Calculated properties

PBEsol run on CaGe2O6Sn3 in Cm finished: average distance from Ca to its 4 nearest neighbors = 2.271 angstrom, average distance from Ge to its 4 nearest neighbors = 2.067 angstrom